InAl6P7 (Cm), neutral In-on-Al antisite (site 4 of 6), 42-atom cell / DFT (LDA) (remark: doubtful) / theoretical largest eigenvalue gap in the neighborhood of the Fermi level: 0.974 eV
ScIn5N6 (R3, #146), substitutional S impurity at the N site (SN) (site 3 of 4), 1-in-12 replacement / DFT-r2SCAN / theoretical largest eigenvalue gap in the neighborhood of the Fermi level: 0.775 eV / theoretical HOMO-LUMO gap: 0.000 eV